Simulation summary

MgCdRh2N2 (space group P4/mmm) / DFT-r2SCAN / bulk elastic modulus: 147 GPa
Cu2TiS3 (space group C2/m) / PET-OMAD-S (machine-learned potential) / bulk elastic modulus: 64 GPa